α-SnO in P4/nmm, Hf on Sn's site
functional: DD-RSH-CAM
remark: an unsure finite-size correction; spin-orbit coupling matters here, and is left out; a charge may not be stable; less sure for a partly filled d or f shell; the host's gap may be too wide; this method missed its lab check
(+1/+2) thermodynamic transition level above the valence band edge: 0.23 eV
(+1/+2) thermodynamic transition level below the conduction band edge: 0.33 eV

migration of the complex of substitutional W and a vacancy on Rh sites along the Σ3 (111) symmetric tilt grain boundary about [1$\bar{1}$0] in CsCl-structured RhAl
functional: r²SCAN
remark: not checked against measurements; a path might leave an antisite behind
migration energy barrier in the [1$\bar{1}$0] direction: 2.76 eV
migration energy barrier in the [11$\bar{2}$] direction: 2.76 eV
lowest-direction migration energy relative to bulk: -1.04 eV
migration barrier in the easiest direction minus the bulk's, plus the segregation energy: -1.91 eV

diamond cubic silicon in No. 227, substitutional cerium (CeSi)
functional: r2SCAN with HSE06 band edges
remark: not converged with the cell's size; a charge may not be stable; not checked against measurements
d$_{FC}$ (hole capture, initial charge state 0): 0.17 eV
⟨ħω⟩ (h⁺ capture, initial q = 0): 28 meV
lower bound on the Huang–Rhys factor S for hole capture in charge state 0: 6.1
crossing-point barrier for nonradiative multiphonon hole capture by the center in charge state 0: 0.33 eV
emission bandwidth at 300 K for hole capture by a center of charge 0: 0.23 eV

the reaction Ni(CH2CHCH2)(Cp)* → Ni(Cp)* + CH2CHCH2* on Si-terminated NiSi2(111) precovered with 5.2 CH2CHCH2 per nm², 1.15 nm² cell
functional: r2SCAN+rVV10//rev-vdW-DF2
remark: the same calculation in rev-vdW-DF2 missed its lab check on clean surfaces' barriers; the barrier may be too high, as the path starts above the reactants' lowest state; counts from the reactant's rearranged layer; the top may be too high, as its layer is in a higher form than the reactant's; the search may have missed a lower arrangement of the layer; the path may rise further; a lower path may have been missed; only an estimate, as no saddle converged
transition-state level on the energy profile, with the gas-phase reactant as zero: 3.24 eV

inward diffusion of H at the Mo(100) surface, the most weakly bound atom of an adsorbed layer of 10.1 H atoms/nm² (8 per cell), with the others left on the surface, from its most stable site up to 2.15 Å deep to that 2.15 to 4.3 Å deep
functional: BEEF-vdW on rescaled rev-vdW-DF2 geometries
remark: not checked against measurements
energy barrier for the entire pathway, neglecting zero-point vibrational energy: 0.37 eV

bixbyite yttrium oxide, nitrogen–aluminum complex (NO–AlY), charge 0, spin 1/2, on the Y site with 6 O at a mean 2.28 Å, about C1 symmetry
functional: r2SCAN on HSE06 geometries
net unpaired spin on all aluminum atoms combined: -0.01 electrons
net unpaired spin on all nitrogen atoms combined: 0.86 electrons
net unpaired spin on all oxygen atoms combined: 0.13 electrons
net unpaired spin on all yttrium atoms combined: 0.02 electrons

F-terminated wurtzite ZnO(10$\bar{1}$0) with 11.9 F/nm², ligand transfer F* + Al(NMe2)3 → NMe2* + AlF(NMe2)2, which hands NMe2 to a top Zn atom (originally bonded to 4 F and 1 O), 1.34 nm² cell
functional: HSE06-D3(BJ)//r2SCAN+rVV10
remark: r2SCAN+rVV10 missed its lab check on barriers; a lower path may exist; a more strongly bound state lies off this path; its electronic state is in doubt; the surface is metastable, as it has a lower form
overall activation energy with desorption included, taken as the largest climb from any state to a later one: 1.36 eV

initially bare 4H-SiC(11$\bar{2}$0) after adsorption of 29.8 F per nm², 1.07 nm² cell
functional: HSE06//r2SCAN+rVV10
remark: a rebuilt layer, which a real surface needn't reach; r2SCAN+rVV10 missed its lab check on level shifts
valence band maximum of the slab's upper half relative to vacuum: -6.82 eV
vacuum-referenced CBM projected on the upper half of the slab: -4.91 eV

alpha-quartz germanium dioxide in No. 152, hydrogen–yttrium complex (H$_{\mathrm{i}}$–Y$_{\mathrm{Ge}}$), charge +1, spin 1/2, about C1 symmetry, nucleus: Y with 7 O at 2.01 to 3.03 Å, part of the defect, 3.03 Å from the atom with the most spin
functional: HSE
remark: a lower, rearranged state exists; the isotropic part lacks core polarization
⁸⁹Y HFC principal value (smallest in magnitude): 0.44 MHz
⁸⁹Y principal hyperfine coupling constant (intermediate in magnitude): 0.64 MHz
⁸⁹Y hyperfine A-tensor eigenvalue of largest magnitude: 0.66 MHz

β-Si$_3$N$_4$(0001) with 6.0 × 10¹⁴ NH$_2$/cm² and 6.0 × 10¹⁴ NH/cm², etch step (*N)2(*NH)GeF + HF(g) + H2O(g) → (*N)2GeF2···*NH2 + H2O(g) (HF adding across the Ge-N back bond (to *NH), with H2O as the proton's relay; Ge in place of the reacting Si atom), 1.50 nm² cell
functional: HSE06-D3(BJ)//r2SCAN+rVV10 with a ωB97M-V cluster correction
remark: r2SCAN+rVV10 missed its lab check on barriers; a proton is already shared or passed in the adsorbed state
activation energy E$_a$ with respect to the adsorbed reactant state: 1.29 eV
effective barrier (largest energy rise from an earlier to a later state along the pathway, including desorption): 1.29 eV

AlH(CH3)2 adsorbed on Al/Sc-terminated Al3Sc(111) precovered with 3.0 (Cp) per nm², 2.03 nm² cell
functional: rev-vdW-DF2
remark: the surface itself rearranges; may include a further rebuilding of the surface
shortest Al–Sc bond length between adsorbate and surface: 2.94 Å
shortest Al-Al bond length at the adsorbate/surface interface: 3.05 Å
shortest H–Sc bond length between adsorbate and surface: 1.97 Å
Al–C bond length in the adsorbate: 1.99 Å
Al–H bond length in the adsorbate: 1.68 Å

O2 adsorbed on α-cristobalite SiO2(101) with 4.9 Cl per nm², coverage 0.61 per nm², intact
functional: RPBE-D3//r2SCAN+rVV10
remark: not checked against measurements
binding energy to the surface (negative if bound): -0.07 eV

ZB gallium arsenide, sulfur–carbon complex (SAs–CAs), charge 0, Cs symmetry
functional: PBEsol at r2SCAN's lattice
average distance between the defect C and its 4 neighbouring Ga atoms in a supercell of 64 lattice sites sampled at a single k-point: 2.045 Å
average distance between the defect S and its 3 neighbouring Ga atoms in a supercell of 64 lattice sites sampled at a single k-point: 2.457 Å

(0001) surface of hexagonal La$_2$O$_3$, initially bare, after adsorbing 1.7 HCl per square nanometre, 1.20 nm² cell
functional: r2SCAN+rVV10
mean QTAIM (Bader) atomic charge in the starting surface, surface La subsequently bonded to 1 added Cl: 2.09 e
mean Bader charge of surface La bonded to 1 added Cl, after modification: 2.10 e
mean La–O back-bond length before modification, for back bonds that stay intact, surface La bonded to 1 of the added Cl: 2.535 Å
mean d(La–O) of intact back bonds, post-modification, surface La with 1 added Cl: 2.561 Å

pre-reactive complex for the protonolysis reaction MoO$_2$Cl$_2$ + CH$_3$SH → MoO$_2$(CH$_3$S)Cl + HCl in the gas phase, singlet
functional: ωB97X-D3(BJ)
d(H–Cl) for the bond formed by the reaction: 3.07 Å
Mayer bond index of the H-Cl bond that the reaction creates: 0.00

O vacancy with 2 N in place of 2 O beside it near the interface of Al2O3 on As-terminated In0.5Ga0.5As(001), 1.0 Å into the amorphous Al2O3 from interface 1, the upper As-terminated (001) face of In0.5Ga0.5As against Al2O3
functional: r²SCAN
remark: one site in one model; includes a wider rearrangement of the stack; its depth differs with its charge; not checked against measurements
passivation energy relative to molecular N$_2$ and O$_2$, E$_F$ at In$_{0.5}$Ga$_{0.5}$As mid-gap, negative when exothermic: 6.43 eV

diamond-cubic germanium in No. 227, vacancy–phosphorus complex (VGe–PGe), net spin 1 μB at charge -2 and 0 μB at charge -3
functional: HSE
remark: less sure for a partly filled level
(-3/-2) thermodynamic transition level above the valence band edge: 0.59 eV
(-3/-2) thermodynamic transition level below the conduction band edge: 0.20 eV

gallium vacancy near the interface of Si$_3$N$_4$ with the two polar faces of Al$_{0.25}$Ga$_{0.75}$N, 0.7 Å into the Al0.25Ga0.75N from interface 1, the metal face, (0001), of Al0.25Ga0.75N against Si3N4, at a site bonded to 4 N
functional: r²SCAN
remark: one site in one model; the same calculation in HSE06 missed its lab check
effective correlation energy U_eff at charge state -1: 0.57 eV
effective correlation energy U_eff at charge state -2: 0.55 eV

tetragonal BaTiO3 in P4mm, Au on Ti's site
functional: DD-RSH-CAM
remark: the perfect host is probably unstable at 0 K
most positive stable charge: 1 e
lowest stable charge state: -3 e

an O vacancy with added 2 F near the interface of orthorhombic Hf0.5Zr0.5O2(100) on amorphous Al2O3, 0.0 Å into the amorphous Al2O3 from interface 1
functional: HISS
remark: one site in one model; a metastable level in HSE06; the glass itself may hold the carrier; the same calculation in HSE06 missed its lab check
position of the 0/-1 level above the valence-band top of orthorhombic Hf$_{0.5}$Zr$_{0.5}$O$_2$: 6.25 eV
position of the -1/-2 level above the valence-band top of orthorhombic Hf$_{0.5}$Zr$_{0.5}$O$_2$: 6.14 eV

amorphous In-Ga-Zn-O (In:Ga:Zn = 2:3:1), In atom (with a share of the trapped electrons; neighbours O at 2.13, 2.20, 2.37 and 2.42 Å; nearest metal Zn at 2.82 Å; 5.24 Å from the defect) at interstitial H (charge -1; as a hydroxyl; nearest metals Ga at 2.5 Å, In at 2.7 Å, In at 2.8 Å, In at 3.0 Å and Ga at 3.0 Å)
functional: HSE06 ΔSCF on r2SCAN geometries
remark: not checked against measurements; a learned potential made the glass; it may ionize in a larger cell; metals trap two of the electrons, and in HSE06 such forms are almost never as stable as charge +1; without the cell's charged background, about 0.2 eV higher per unit of positive charge
In 3d core-level binding energy shift relative to the In average in the defect-free film: -0.88 eV

Ti2AlN in P63/mmc, Sn migration by the vacancy mechanism, on Al's site, paired with a vacancy of Al
functional: optB86b-vdW on r2SCAN geometries
remark: not checked against measurements
binding energy of the solute–vacancy pair (positive values mean binding): 0.25 eV

gas-phase formation of WF$_2$I$_4$ and HF from WF$_3$I$_3$ and HI by protonolysis
functional: ωB97M-V//ωB97X-D3(BJ)
remark: this method missed its lab check on activation energies
activation enthalpy ΔH‡ at 298 K for the singlet pathway from isolated reactants: 78.8 kJ/mol

cubic platinum in No. 225, surface step with line direction [011] on the (100) plane, unreconstructed, one layer high, from the vicinal (5 -1 1) surface with terraces 6.9 Å wide
functional: GGA-PBEsol
decrease in step formation energy per step period upon structural relaxation: 176 meV
number of extra broken bonds per step period relative to the terraces (3.32 Å cutoff): 1
step-edge repeat length: 2.77 Å
ledge height: 1.96 Å